{"formula": "Ag4CuIn3", "sg": "P3m1", "xc": "HSE12s", "calculated band gap [eV]": 0.00}
{"formula": "Ba1 Mn1 O6 Pt1(112̄0) slab", "sg": "P312", "case": "10.2 Å thick", "xc": "r2SCAN+rVV10", "electron affinity [eV]": 5.72}
{"formula": "Cd1 Hg2 Se2 Te1(100) slab", "sg": "Cmc2₁", "case": "6.6 Å thick", "xc": "HSE06", "ionization potential [eV]": 6.04}
{"formula": "gamma-InSe", "sg": "R3m", "case": "substitutional Pd impurity at the In site (site 2 of 2), on 1 of 14 sublattice sites", "xc": "r2SCAN+D3(BJ)", "net spin moment of the cell [μB]": 1, "largest spin moment on one atom [μB]": 0.371}